Calculated properties

HfNb<sub>2</sub>Te<sub>6</sub> (No. 162) | DFT (LDA) | formation energy: -0.57 eV/atom
C<sub>2</sub>CuN<sub>2</sub>S<sub>2</sub> (No. 14) | DFT (LDA) (remark: doubtful: it includes the strain energy of another functional's geometry) | formation energy: 0.25 eV/atom
SrMn2C2 (I4/mmm) | MACE-MPA-0 (machine-learned potential) | formation energy: -0.15 eV/atom
ordered GaP<sub>0.4</sub>As<sub>0.6</sub> (No. 119) | WC | formation energy: -0.35 eV/atom
MgLaRh<sub>4</sub> (No. 216) | DFT-HSE06 (remark: doubtful: it includes the strain energy of another functional's geometry) | formation energy: -0.54 eV/atom
Mn<sub>2</sub>PtGe (No. 123) | MS-B86bl | formation energy: -0.35 eV/atom
ScSb<sub>3</sub>Se<sub>6</sub> (No. 160) | r²SCAN+D3(BJ) | formation energy: -0.68 eV/atom
SrSn2S3 (P-3m1) | PET-MAD-S 1.6 (machine-learned potential) | formation energy: -1.09 eV/atom
CsLiAg2Br4 (I222) | PBEsol+SOC (remark: doubtful: it includes the strain energy of another functional's geometry) | formation energy: -1.07 eV/atom
Pb3Sn2SeTe4 (R-3m) | DFT (LDA) | formation energy: -0.34 eV/atom
potassium hexafluororuthenate(V) (No. 149) | DFT-r2SCAN | formation energy: -2.36 eV/atom
Mo4Se5STe2 (P1) | r²SCAN+D3(BJ)+SOC (remark: doubtful: it includes the strain energy of another functional's geometry) | formation energy: -0.66 eV/atom
Cu<sub>2</sub>MnTiS<sub>2</sub>Se<sub>2</sub> (No. 42) | DFT-r2SCAN (remark: not the ground state) | formation energy: -0.86 eV/atom
Sc<sub>3</sub>In<sub>2</sub>GaN<sub>6</sub> (No. 156) | optPBE-vdW | formation energy: -0.96 eV/atom
ordered PbSe<sub>0.8</sub>Te<sub>0.2</sub> (No. 160) | DFT-PBEsol | formation energy: -0.28 eV/atom
MgCd<sub>2</sub>Zn<sub>2</sub>Te<sub>5</sub> (No. 44) | DFT (LDA) | formation energy: -0.47 eV/atom
Sr<sub>3</sub>FeCu<sub>2</sub>O<sub>6</sub> (No. 12) | DFT-HSE06 | formation energy: -1.88 eV/atom
AgCuZnPbSe<sub>4</sub> (No. 82) | DFT-r2SCAN | formation energy: -0.38 eV/atom
ordered Sn<sub>0.5</sub>Ge<sub>0.5</sub>Se (No. 8) | PET-OMat-S (machine-learned potential) (remark: doubtful: it includes the strain energy of another functional's geometry) | formation energy: -0.25 eV/atom
Ba2Mg2As2O (I4/mmm) | DFT-HSE06 | formation energy: -1.54 eV/atom
ordered W<sub>0.5</sub>Mo<sub>0.5</sub>Ru<sub>3</sub> (No. 187) | DFT-HSE06 | formation energy: -0.08 eV/atom
Mg2SiGeO6 (C2/m) | MACE-MPA-0+D3(BJ) (machine-learned potential) | formation energy: -2.54 eV/atom
TiRuRhGe (No. 216) | RPA@PBEsol (remark: doubtful: it includes the strain energy of another functional's geometry) | formation energy: -0.66 eV/atom
LaGaOSe<sub>2</sub> (No. 29) | DFT-r2SCAN | formation energy: -2.06 eV/atom
HfZrInN (P-3m1) | MACE-MPA-0 (machine-learned potential) | formation energy: -1.06 eV/atom
Hg<sub>2</sub>Zn<sub>2</sub>SeS<sub>3</sub> (No. 5) | DFT-HSE06 | formation energy: -0.60 eV/atom
KZnSH (R-3m) | DFT-HSE06 | formation energy: -0.73 eV/atom
Sr<sub>2</sub>FeAuP<sub>2</sub> (No. 187) | DFT-PBEsol (remark: not the ground state) | formation energy: -0.69 eV/atom
K2CsOBr (P4/mmm) | MACE-MPA-0 (machine-learned potential) | formation energy: -1.40 eV/atom
barium indate (No. 12) | r²SCAN+D3(BJ) | formation energy: -2.30 eV/atom
ZrGaGe<sub>2</sub> (No. 139) | DFT-HSE06 | formation energy: -0.30 eV/atom
Hf3ZrS8 (Pm) | rVV10 | formation energy: -1.69 eV/atom